DFT results

When Rh4Ge3Sb (Pm) is calculated with r2SCAN, the heat of formation is -0.55 eV/atom. When the sodium bismuth osmium oxide NaBi2OsO6 (No. 146) is calculated with r2SCAN, the heat of formation is -1.33 eV/atom. When AgBiGeTe3 (No. 44) is calculated with r2SCAN+rVV10, the heat of formation is -0.10 eV/atom. When the sodium manganese protactinium selenide Na2MnPa2Se6 (No. 12) is calculated with r2SCAN+rVV10, the heat of formation is -1.43 eV/atom. We ran r2SCAN on intermetallic CoAgZn6 (No. 25) and found that its heat of formation is 0.00 eV/atom. When C8H24N4O20P4 (No. 2) is calculated with r2SCAN+rVV10, the heat of formation is -1.08 eV/atom. We ran r2SCAN on the praseodymium rhenium boride Pr2Re3B6 (No. 15) and found that its heat of formation is -0.47 eV/atom. We ran r2SCAN on the lanthanum thallium germanide La2TlGe2 (No. 127) and found that its heat of formation is -0.82 eV/atom. When Ca2MnO4 (I4/mmm) is calculated with r2SCAN+U, the heat of formation is -2.78 eV/atom. We ran r2SCAN on the zirconium nickel bismuth antimonide Zr3Ni4Bi2Sb2 (No. 121) and found that its heat of formation is -0.58 eV/atom. When intermetallic Y4CoAl (No. 216) is calculated with r2SCAN, the heat of formation is -0.21 eV/atom. We ran r2SCAN on the sodium lithium zirconium sulfide Na3LiZr2S6 (No. 12) and found that its heat of formation is -1.72 eV/atom. We ran r2SCAN+rVV10 on Hg3(SO4)2(OH)2·H2O (No. 15) and found that its heat of formation is -1.10 eV/atom. We ran r2SCAN on intermetallic Mn2Ni9In (No. 123) and found that its heat of formation is -0.14 eV/atom. When C16H14N2NiO5 (No. 2) is calculated with r2SCAN+rVV10, the heat of formation is -0.34 eV/atom. When V6WMo (Amm2) is calculated with r2SCAN, the heat of formation is -0.06 eV/atom. When the uranium rhenium boride UReB4 (No. 65) is calculated with r2SCAN, the heat of formation is -0.58 eV/atom. When intermetallic YSc6Zr3 (No. 11) is calculated with r2SCAN, the heat of formation is 0.11 eV/atom. We ran r2SCAN on Pd5Se (C2/m) and found that its heat of formation is -0.10 eV/atom. We ran r2SCAN on the actinium zinc germanide Ac3ZnGe (No. 12) and found that its heat of formation is -0.43 eV/atom. When Ba4NiFe3O12 (R-3m) is calculated with r2SCAN+U, the heat of formation is -2.12 eV/atom. When CePuMn2As2O2 (No. 99) is calculated with r2SCAN, the heat of formation is -2.05 eV/atom. We ran r2SCAN on intermetallic V4CrGa4 (No. 139) and found that its heat of formation is -0.18 eV/atom. We ran r2SCAN+rVV10 on (NO)(BrOF4) (No. 62) and found that its heat of formation is -0.67 eV/atom.